Simulation summary

Q: What does DFT (r2SCAN) give for an O atom (bonded to 1 In and 2 Ga; 3.65 Å from the defect) at interstitial H (charge +1; as a hydroxyl; nearest metals In at 2.5 Å, In at 2.6 Å, Ga at 2.6 Å, In at 2.6 Å and In at 2.7 Å) in amorphous In-Ga oxide (In:Ga = 2:1) (remark: not checked against measurements; a learned potential made the glass; without the cell's charged background, about 0.2 eV higher per unit of positive charge; with the core hole its sign may differ)?
A: The initial-state ΔBE(O 1s) vs. the O mean in the defect-free film is -0.68 eV and the O 1s binding energy shift without final-state effects, relative to the same atom in the absence of the defect is 0.07 eV.

Task: estimate the DFT (r2SCAN) result for an O atom (bonded to 1 In and 2 Zn; 2.80 Å from the defect) at interstitial H (charge -1; as H on metal; nearest metals Zn at 1.8 Å, In at 1.9 Å, Zn at 2.7 Å, Ga at 2.7 Å and In at 2.8 Å) in amorphous InGaZnO4 of low density (5.24 g/cm³) (remark: not checked against measurements; a learned potential made the glass; usually not the lowest form at this charge; includes a lasting rearrangement of the glass; without the cell's charged background, about 0.2 eV higher per unit of positive charge; with the core hole its sign may differ).
Answer: initial-state ΔBE(O 1s) vs. the O mean in the defect-free film -0.69 eV and O 1s binding energy shift without final-state effects, relative to the same atom in the absence of the defect 0.05 eV

Q: What does DFT (r2SCAN) give for an O atom (bonded to 4 In; 3.70 Å from the defect) at an O vacancy (charge 0; the missing O was bonded to 4 In; nearest metals In at 2.0 Å, In at 2.0 Å, In at 2.4 Å, In at 2.7 Å and In at 4.0 Å) in amorphous-phase In2O3 (remark: not checked against measurements; a learned potential made the glass; it may ionize in a larger cell; with the core hole its sign may differ)?
A: The initial-state ΔBE(O 1s) vs. the O mean in the defect-free film is 0.20 eV and the O 1s binding energy shift without final-state effects, relative to the same atom in the absence of the defect is -0.14 eV.

Q: What does DFT (r2SCAN) give for an O atom (of a hydroxyl; neighbours In at 2.17 Å (which has 6 O), In at 2.29 Å (7 O), In at 2.31 Å (5 O); H at 0.979 Å; 0.98 Å from the defect) at interstitial H (charge -1; as a hydroxyl; nearest metals In at 2.4 Å, Ga at 2.5 Å, In at 2.5 Å, In at 2.7 Å and Ga at 3.0 Å) in amorphous In-Ga oxide (In:Ga = 1:1) (remark: not checked against measurements; a learned potential made the glass; metals trap two of the electrons, and in HSE06 such forms are almost never as stable as charge +1; includes a lasting rearrangement of the glass; without the cell's charged background, about 0.2 eV higher per unit of positive charge; with the core hole its sign may differ)?
A: The initial-state ΔBE(O 1s) vs. the O mean in the defect-free film is -0.11 eV and the O 1s binding energy shift without final-state effects, relative to the same atom in the absence of the defect is 0.14 eV.

Q: What does DFT (r2SCAN) give for an O atom (bonded to 3 In; 2.96 Å from the defect) at interstitial H (charge -1; as H on metal; nearest metals In at 1.7 Å, Ga at 2.9 Å, In at 3.0 Å, In at 3.4 Å and In at 3.4 Å) in amorphous indium gallium zinc oxide with an atomic ratio of In:Ga:Zn = 3:1:2 (remark: not checked against measurements; a learned potential made the glass; usually not the lowest form at this charge; without the cell's charged background, about 0.2 eV higher per unit of positive charge; with the core hole its sign may differ)?
A: The initial-state ΔBE(O 1s) vs. the O mean in the defect-free film is 0.21 eV and the O 1s binding energy shift without final-state effects, relative to the same atom in the absence of the defect is -0.03 eV.

Task: estimate the DFT (r2SCAN) result for an O atom (bonded to 2 In and 1 Ga; 3.73 Å from the defect) at interstitial H (charge +1; as a hydroxyl; nearest metals In at 2.7 Å, In at 2.8 Å, In at 2.9 Å, In at 3.0 Å and In at 3.1 Å) in amorphous indium gallium zinc oxide with an atomic ratio of In:Ga:Zn = 4:1:1 (remark: not checked against measurements; a learned potential made the glass; includes a lasting rearrangement of the glass; without the cell's charged background, about 0.2 eV higher per unit of positive charge; with the core hole its sign may differ).
Answer: initial-state ΔBE(O 1s) vs. the O mean in the defect-free film 0.01 eV and O 1s binding energy shift without final-state effects, relative to the same atom in the absence of the defect -0.41 eV

Task: estimate the DFT (r2SCAN) result for an O atom (bonded to 1 In and 3 Ga; 3.34 Å from the defect) at interstitial H (charge +1; as a hydroxyl; nearest metals Ga at 2.3 Å, Zn at 2.4 Å, Ga at 2.5 Å, Ga at 2.9 Å and In at 3.3 Å) in amorphous indium gallium zinc oxide with an atomic ratio of In:Ga:Zn = 2:1:2 (remark: not checked against measurements; a learned potential made the glass; includes a lasting rearrangement of the glass; without the cell's charged background, about 0.2 eV higher per unit of positive charge; with the core hole its sign may differ).
Answer: initial-state ΔBE(O 1s) vs. the O mean in the defect-free film 0.42 eV and O 1s binding energy shift without final-state effects, relative to the same atom in the absence of the defect 0.02 eV

Task: estimate the DFT (r2SCAN) result for an O atom (bonded to 2 Ga and 1 Zn; 2.78 Å from the defect) at interstitial H (charge -1; as H on metal; nearest metals Ga at 1.6 Å, In at 2.4 Å, Zn at 2.9 Å, Ga at 2.9 Å and Ga at 3.0 Å) in amorphous indium gallium zinc oxide with an atomic ratio of In:Ga:Zn = 1:3:6 (remark: not checked against measurements; a learned potential made the glass; usually not the lowest form at this charge; without the cell's charged background, about 0.2 eV higher per unit of positive charge; with the core hole its sign may differ).
Answer: initial-state ΔBE(O 1s) vs. the O mean in the defect-free film 0.23 eV and O 1s binding energy shift without final-state effects, relative to the same atom in the absence of the defect -0.11 eV

Task: estimate the DFT (r2SCAN) result for an O atom (bonded to 1 In and 3 Ga; to 1 In and 2 Ga without the defect; 2.75 Å from the defect) at interstitial H (charge -1; as a hydroxyl; nearest metals Ga at 2.4 Å, Ga at 2.4 Å, Ga at 2.5 Å, In at 2.7 Å and In at 2.9 Å) in amorphous indium gallium zinc oxide with an atomic ratio of In:Ga:Zn = 1:4:1 (remark: not checked against measurements; a learned potential made the glass; metals trap two of the electrons, and in HSE06 such forms are almost never as stable as charge +1; includes a lasting rearrangement of the glass; without the cell's charged background, about 0.2 eV higher per unit of positive charge; with the core hole its sign may differ).
Answer: initial-state ΔBE(O 1s) vs. the O mean in the defect-free film -0.14 eV and O 1s binding energy shift without final-state effects, relative to the same atom in the absence of the defect 0.34 eV

Q: What does DFT (r2SCAN) give for an O atom (bonded to 2 Ga and 1 Zn; 3.46 Å from the defect) at an O vacancy (charge 0; the missing O was bonded to 3 Ga; nearest metals Ga at 1.4 Å, Ga at 1.6 Å, Ga at 2.3 Å, Zn at 3.2 Å and Ga at 3.3 Å) in amorphous Ga-Zn-O with Ga:Zn = 2:1 (remark: not checked against measurements; a learned potential made the glass; with the core hole its sign may differ)?
A: The initial-state ΔBE(O 1s) vs. the O mean in the defect-free film is -0.11 eV and the O 1s binding energy shift without final-state effects, relative to the same atom in the absence of the defect is -0.03 eV.

Q: What does DFT (r2SCAN) give for an O atom (bonded to 2 In and 2 Ga; to 1 In and 2 Ga without the defect; 3.87 Å from the defect) at interstitial H (charge +1; as a hydroxyl; nearest metals Zn at 2.4 Å, In at 2.6 Å, In at 2.7 Å, Zn at 2.8 Å and Ga at 2.9 Å) in amorphous indium gallium zinc oxide with an atomic ratio of In:Ga:Zn = 2:2:1 (remark: not checked against measurements; a learned potential made the glass; without the cell's charged background, about 0.2 eV higher per unit of positive charge; with the core hole its sign may differ)?
A: The initial-state ΔBE(O 1s) vs. the O mean in the defect-free film is 0.10 eV and the O 1s binding energy shift without final-state effects, relative to the same atom in the absence of the defect is 0.24 eV.

Task: estimate the DFT (r2SCAN) result for an O atom (bonded to 1 In, 1 Ga and 1 Zn; to 1 In, 1 Ga and 2 Zn without the defect; 3.39 Å from the defect) at interstitial H (charge +1; as a hydroxyl; nearest metals Zn at 2.4 Å, In at 2.6 Å, In at 2.6 Å, Ga at 2.9 Å and Ga at 3.0 Å) in amorphous In-Ga-Zn oxide (In:Ga:Zn = 1:2:1) (remark: not checked against measurements; a learned potential made the glass; without the cell's charged background, about 0.2 eV higher per unit of positive charge; with the core hole its sign may differ).
Answer: initial-state ΔBE(O 1s) vs. the O mean in the defect-free film -0.39 eV and O 1s binding energy shift without final-state effects, relative to the same atom in the absence of the defect -0.40 eV

Q: What does DFT (r2SCAN) give for an O atom (bonded to 4 Zn; 3.00 Å from the defect) at an O vacancy holding one H (charge -1; as H on metal; the missing O was bonded to 1 Ga and 2 Zn; nearest metals Zn at 1.8 Å, Zn at 2.1 Å, Zn at 2.7 Å, Zn at 2.7 Å and Ga at 2.9 Å) in amorphous Ga-Zn-O with Ga:Zn = 1:5 (remark: not checked against measurements; a learned potential made the glass; metals trap two of the electrons, and in HSE06 such forms are almost never as stable as charge +1; without the cell's charged background, about 0.2 eV higher per unit of positive charge; with the core hole its sign may differ)?
A: The initial-state ΔBE(O 1s) vs. the O mean in the defect-free film is -0.12 eV and the O 1s binding energy shift without final-state effects, relative to the same atom in the absence of the defect is 0.02 eV.

Task: estimate the DFT (r2SCAN) result for an O atom (bonded to 1 In, 1 Ga and 1 Zn; 2.53 Å from the defect) at interstitial H (charge -1; as a hydroxyl; nearest metals Ga at 2.5 Å, Ga at 2.6 Å, In at 2.8 Å, Ga at 3.1 Å and Ga at 3.1 Å) in amorphous indium gallium zinc oxide with an atomic ratio of In:Ga:Zn = 2:1:1 (remark: not checked against measurements; a learned potential made the glass; it may ionize in a larger cell; metals trap two of the electrons, and in HSE06 such forms are almost never as stable as charge +1; includes a lasting rearrangement of the glass; without the cell's charged background, about 0.2 eV higher per unit of positive charge; with the core hole its sign may differ).
Answer: initial-state ΔBE(O 1s) vs. the O mean in the defect-free film -0.06 eV and O 1s binding energy shift without final-state effects, relative to the same atom in the absence of the defect -0.02 eV

Q: What does DFT (r2SCAN) give for an O atom (bonded to 3 In; to 4 In without the defect; 3.21 Å from the defect) at an O vacancy holding two H (charge +2; as one H on metal and a hydroxyl; the missing O was bonded to 3 In and 1 Ga; nearest metals Ga at 1.7 Å, In at 2.3 Å, In at 2.6 Å, In at 2.9 Å and In at 3.3 Å) in amorphous indium gallium zinc oxide with an atomic ratio of In:Ga:Zn = 3:1:1 (remark: not checked against measurements; a learned potential made the glass; without the cell's charged background, about 0.2 eV higher per unit of positive charge; with the core hole its sign may differ)?
A: The initial-state ΔBE(O 1s) vs. the O mean in the defect-free film is -0.28 eV and the O 1s binding energy shift without final-state effects, relative to the same atom in the absence of the defect is -0.26 eV.

Q: What does DFT (r2SCAN) give for an O atom (bonded to 4 In; to 3 In without the defect; 3.68 Å from the defect) at interstitial H (charge +1; as a hydroxyl; nearest metals In at 2.7 Å, In at 2.7 Å, In at 2.8 Å, In at 2.8 Å and In at 2.9 Å) in amorphous indium gallium zinc oxide with an atomic ratio of In:Ga:Zn = 10:1:1 (remark: not checked against measurements; a learned potential made the glass; without the cell's charged background, about 0.2 eV higher per unit of positive charge; with the core hole its sign may differ)?
A: The initial-state ΔBE(O 1s) vs. the O mean in the defect-free film is -0.05 eV and the O 1s binding energy shift without final-state effects, relative to the same atom in the absence of the defect is 0.30 eV.

Q: What does DFT (r2SCAN) give for an O atom (bonded to 2 In and 1 Ga; 3.22 Å from the defect) at interstitial H (charge +1; as a hydroxyl; nearest metals Ga at 2.4 Å, In at 2.5 Å, Ga at 2.5 Å, In at 2.6 Å and In at 3.3 Å) in amorphous In-Ga-O with In:Ga = 3:1 (remark: not checked against measurements; a learned potential made the glass; without the cell's charged background, about 0.2 eV higher per unit of positive charge; with the core hole its sign may differ)?
A: The initial-state ΔBE(O 1s) vs. the O mean in the defect-free film is -0.19 eV and the O 1s binding energy shift without final-state effects, relative to the same atom in the absence of the defect is 0.12 eV.

Q: What does DFT (r2SCAN) give for interstitial H (charge -1; with two electrons trapped on metals) in amorphous-phase Ga2O3 (remark: not checked against measurements; a learned potential made the glass; without the cell's charged background, about 0.2 eV higher per unit of positive charge; with the core hole its sign may differ; most sites include a lasting rearrangement of the glass; most sites are probably less stable than at charge +1)?
A: The initial-state ΔEB(O 1s) (mean for non-hydroxyl O within 4 Å of the defect, referenced to the same atoms in the defect-free cell, averaged over 16 sites) is -0.11 eV, the initial-state O 1s binding energy shift (averaged over non-hydroxyl O within 4 Å of the defect, relative to the same atoms in the defect-free structure, minimum of 16 sites) is -0.32 eV and the initial-state O 1s core-electron binding energy shift (ΔCEBE) from the same atoms in the defect-free host, averaged over non-hydroxyl O within 4 Å of the defect, maximum of 16 sites sampled is 0.05 eV.

Task: estimate the DFT (r2SCAN) result for an O atom (of a hydroxyl; neighbours Ga at 1.88 Å (which has 5 O), Zn at 2.20 Å (5 O); H at 0.964 Å; 0.96 Å from the defect) at interstitial H (charge -1; as a hydroxyl; nearest metals Ga at 2.6 Å, Zn at 2.7 Å, Ga at 3.1 Å, Ga at 3.2 Å and Ga at 3.3 Å) in amorphous Ga-Zn-O with Ga:Zn = 5:1 (remark: not checked against measurements; a learned potential made the glass; metals trap two of the electrons, and in HSE06 such forms are almost never as stable as charge +1; includes a lasting rearrangement of the glass; without the cell's charged background, about 0.2 eV higher per unit of positive charge; with the core hole its sign may differ).
Answer: initial-state ΔBE(O 1s) vs. the O mean in the defect-free film -0.67 eV and O 1s binding energy shift without final-state effects, relative to the same atom in the absence of the defect 0.24 eV

Q: What does DFT (r2SCAN) give for an O atom (bonded to 1 In and 2 Ga; 2.64 Å from the defect) at an O vacancy holding one H (charge +1; as H on metal; the missing O was bonded to 1 In, 1 Ga and 2 Zn; nearest metals Ga at 1.8 Å, Zn at 1.9 Å, In at 2.4 Å, Zn at 2.6 Å and Ga at 3.6 Å) in amorphous In-Ga-Zn oxide (In:Ga:Zn = 1:3:2) (remark: not checked against measurements; a learned potential made the glass; without the cell's charged background, about 0.2 eV higher per unit of positive charge; with the core hole its sign may differ)?
A: The initial-state ΔBE(O 1s) vs. the O mean in the defect-free film is 0.00 eV and the O 1s binding energy shift without final-state effects, relative to the same atom in the absence of the defect is -0.02 eV.

Q: What does DFT (r2SCAN) give for an O atom (bonded to 2 In and 2 Zn; 3.03 Å from the defect) at an O vacancy holding two H (charge +2; as one H on metal and a hydroxyl; the missing O was bonded to 1 In and 3 Zn; nearest metals Zn at 1.9 Å, Zn at 1.9 Å, In at 2.4 Å, Zn at 2.5 Å and Zn at 3.0 Å) in amorphous In-Zn-O with In:Zn = 1:3 (remark: not checked against measurements; a learned potential made the glass; without the cell's charged background, about 0.2 eV higher per unit of positive charge; with the core hole its sign may differ)?
A: The initial-state ΔBE(O 1s) vs. the O mean in the defect-free film is 0.11 eV and the O 1s binding energy shift without final-state effects, relative to the same atom in the absence of the defect is 0.18 eV.

Task: estimate the DFT (r2SCAN) result for an O atom (bonded to 4 In; 3.84 Å from the defect) at an O vacancy holding one H (charge +1; as H on metal; the missing O was bonded to 4 In; nearest metals In at 2.1 Å, In at 2.2 Å, In at 2.8 Å, Zn at 3.2 Å and In at 3.2 Å) in amorphous In-Zn oxide (In:Zn = 1:1) (remark: not checked against measurements; a learned potential made the glass; includes a lasting rearrangement of the glass; without the cell's charged background, about 0.2 eV higher per unit of positive charge; with the core hole its sign may differ).
Answer: initial-state ΔBE(O 1s) vs. the O mean in the defect-free film -0.36 eV and O 1s binding energy shift without final-state effects, relative to the same atom in the absence of the defect -0.11 eV

Task: estimate the DFT (r2SCAN) result for an O atom (bonded to 3 Zn; 2.78 Å from the defect) at an O vacancy holding one H (charge -1; as H on metal; the missing O was bonded to 4 Zn; nearest metals Zn at 1.8 Å, Zn at 1.9 Å, Zn at 2.2 Å, Zn at 2.8 Å and Zn at 3.4 Å) in amorphous In-Zn-O with In:Zn = 1:5 (remark: not checked against measurements; a learned potential made the glass; it may ionize in a larger cell; metals trap two of the electrons, and in HSE06 such forms are almost never as stable as charge +1; without the cell's charged background, about 0.2 eV higher per unit of positive charge; with the core hole its sign may differ).
Answer: initial-state ΔBE(O 1s) vs. the O mean in the defect-free film -0.51 eV and O 1s binding energy shift without final-state effects, relative to the same atom in the absence of the defect 0.23 eV

Task: estimate the DFT (r2SCAN) result for an O atom (bonded to 1 Ga and 2 Zn; 1.63 Å from the defect) at interstitial H (charge -1; as a hydroxyl; nearest metals Ga at 2.4 Å, Zn at 2.5 Å, Zn at 2.5 Å, Zn at 2.6 Å and Zn at 3.0 Å) in amorphous Ga-Zn-O with Ga:Zn = 1:2 (remark: not checked against measurements; a learned potential made the glass; it may ionize in a larger cell; metals trap two of the electrons, and in HSE06 such forms are almost never as stable as charge +1; without the cell's charged background, about 0.2 eV higher per unit of positive charge; with the core hole its sign may differ).
Answer: initial-state ΔBE(O 1s) vs. the O mean in the defect-free film -0.26 eV and O 1s binding energy shift without final-state effects, relative to the same atom in the absence of the defect 0.13 eV